Crystal, Symmetry, Functional, Elastic constant C11 [GPa], Elastic constant C12 [GPa], Elastic constant C13 [GPa], Elastic constant C33 [GPa], Elastic constant C44 [GPa]
BaMnO₂, R-3m, PET-OMat-S (machine-learned potential), 115.8, 97.88, 58.48, 179.9, 37.66